First-principles data

* tetragonal strontium titanate (I4/mcm), Ru_{Ti} center, charge +2, spin 1, about C1 symmetry, nucleus: Ru with 6 O at 1.86 to 1.97 Å, part of the defect and with the most spin: PBEsol on HSE06 geometries (remark: not checked against measurements; some of the distortion may be the host's own) ¹⁰¹Ru nuclear quadrupole coupling constant e²qQ/h -69.8 MHz
* wurtzite gallium nitride (P6_3mc), Ru_{i} center, charge +1, spin 1/2, about Cs symmetry, nucleus: Ru with 6 N at 2.21 to 2.50 Å and 6 Ga at 2.28 to 2.69 Å, part of the defect and with the most spin: r²SCAN on HSE06 geometries (remark: not checked against measurements; this charge is never the stable one) ¹⁰¹Ru nuclear quadrupole coupling constant e²qQ/h -93.4 MHz